Calculated properties

Calculations on monoclinic Ta₂Ac₂O₇Cl₂ (C2/m) with r2SCAN yield a CBM effective mass of 3.10 m0.
Calculations on cubic DGG (Dy₃Ga₅O₁₂) (Ia3̄d) with r2SCAN yield a CBM effective mass of 0.34 m0.